Calculated properties

## SiO2 (I-42d), +1% uniaxial strain along [110]
non-SCC DFTB (tight binding) results
E<sub>strain</sub>: 0.213 meV/atom
σ (uniaxial, tension positive): 0.486 GPa

## monoclinic CaGe<sub>3</sub>S<sub>4</sub> (Pm, #6), +2.4% biaxial strain in the (010) plane
BEEF-vdW results
E<sub>strain</sub>: 4.037 meV/atom
mean in-plane stress (negative in compression): 1.146 GPa

## gamma-InSe (R3m), -2.4% uniaxial strain along [11-20], other dimensions held
rev-vdW-DF2 results
E<sub>strain</sub>: 3.776 meV/atom
σ (uniaxial, tension positive): -1.599 GPa

## post-perovskite calcium stannate, +2% uniaxial strain along [100]
r2SCAN+D3(BJ)-ATM results
E<sub>strain</sub>: 5.100 meV/atom
σ (uniaxial, tension positive): 6.686 GPa

## Cs2HgGeSe4 (I-42m), -2.4% uniaxial strain along [110]
DFT (PBEsol) results
E<sub>strain</sub>: 0.843 meV/atom
σ (uniaxial, tension positive): -0.356 GPa

## orthorhombic Sr<sub>2</sub>Ru<sub>4</sub>Ge<sub>2</sub>AsP (Amm2, #38), +2% biaxial strain in the (100) plane, other dimensions held
HSEsol+SOC results
E<sub>strain</sub>: 9.824 meV/atom
mean in-plane stress (negative in compression): 4.125 GPa

## InAl2P2As (I-4m2), -3% biaxial strain in the (110) plane
SG4 results
E<sub>strain</sub>: 14.16 meV/atom
mean in-plane stress (negative in compression): -3.434 GPa

## SiC (I212121), +1% biaxial strain in the (001) plane, other dimensions held
PET-OMAD-S (machine-learned potential) results
E<sub>strain</sub>: 2.706 meV/atom
mean in-plane stress (negative in compression): 3.932 GPa

## monoclinic Na<sub>2</sub>NiZnO<sub>4</sub> (P2/m, #10), -1.2% uniaxial strain along [100]
HISS results
E<sub>strain</sub>: 1.071 meV/atom
σ (uniaxial, tension positive): -2.776 GPa

## zinc-blende boron nitride, -1.2% uniaxial strain along [001]
PET-MAD-S 1.6 (machine-learned potential) results
E<sub>strain</sub>: 1.670 meV/atom
σ (uniaxial, tension positive): -7.682 GPa

## monoclinic Rb<sub>4</sub>HCl<sub>2</sub>Br (P2/m, #10), -0.5% uniaxial strain along [100]
PET-OMAD-S (machine-learned potential) results
E<sub>strain</sub>: 0.037 meV/atom
σ (uniaxial, tension positive): -0.068 GPa

## monoclinic SrCaYAgSe<sub>4</sub> (P2/m, #10), +0.8% biaxial strain in the (001) plane
MACE-MPA-0 (machine-learned potential) results
E<sub>strain</sub>: 0.893 meV/atom
mean in-plane stress (negative in compression): 0.664 GPa